Computed values

Crystal & Symmetry & Theory & E_form [eV atom⁻¹] \\
\hline
YCr2Ga2C & P4/mmm & DFT (PBEsol) & -0.37 \\
AgCuCl6 & R-3 & r2SCAN meta-GGA & -0.34 \\
Mg4InSn & P4/mmm & PET-MAD-S 1.6 (machine-learned potential) & -0.17 \\
Ti4Ag3Hg & I4/mmm & r2SCAN meta-GGA & 0.07 \\